C<sub>8</sub>H<sub>6</sub>N<sub>2</sub>O<sub>2</sub>S<sub>4</sub> [No. 2] by rVV10 -> electron effective mass 0.92 mₑ
AlAsIn<sub>2</sub>P<sub>2</sub> [No. 156], +1.6% equibiaxial strain in (0001), other strain components zero by HSE -> electron effective mass 0.10 mₑ
AlIn<sub>2</sub>Se<sub>2</sub>Te [No. 8], ε<sub>biax</sub> = -3% in the (001) plane by rev-vdW-DF2 (remark: doubtful) -> electron effective mass 0.33 mₑ
SrCdS2O8 [R-3] by r2SCAN+rVV10 -> electron effective mass 0.59 mₑ
Ag<sub>2</sub>Cl<sub>6</sub>NaP [No. 146] by r2SCAN+D3(BJ) (remark: doubtful) -> electron effective mass 1.61 mₑ
C<sub>18</sub>H<sub>12</sub>F<sub>4</sub> [No. 2] by rVV10 (remark: doubtful: the cell isn't fully relaxed) -> electron effective mass 1.82 mₑ
CsZn2I5 [C2] by r²SCAN -> electron effective mass 0.40 mₑ
dimorphite (As<sub>4</sub>S<sub>3</sub>) [No. 62], ε<sub>biax</sub> = -0.5% in the (001) plane by SCAN -> electron effective mass 1.08 mₑ
C<sub>6</sub>H<sub>7</sub>N<sub>3</sub>O<sub>3</sub> [No. 14] by HSE06+D3(BJ) (remark: doubtful) -> electron effective mass 4.08 mₑ
C<sub>2</sub>H<sub>12</sub>F<sub>6</sub>N<sub>2</sub>Si [No. 15] by r2SCAN+D3(BJ) -> electron effective mass 1.00 mₑ
Al<sub>2</sub>O<sub>6</sub>SnZn [No. 146] by DFT-LDA -> electron effective mass 0.33 mₑ
paraelectric Al<sub>2</sub>BaO<sub>4</sub> by GGA-PBEsol -> electron effective mass 0.43 mₑ
WAlO4 [C2/m], +3% biaxial strain in the (100) plane by GGA-PBEsol (remark: doubtful) -> electron effective mass 2.21 mₑ
CsO<sub>2</sub>Rb [No. 15] by GGA-PBEsol -> electron effective mass 1.01 mₑ
α-tetrathiafulvalene (C<sub>6</sub>H<sub>4</sub>S<sub>4</sub>), at p = 1.5 GPa by HSE06+D3(BJ) (remark: doubtful) -> electron effective mass 1.16 mₑ
AuCNO [No. 63] by DFT-LDA -> electron effective mass 1.46 mₑ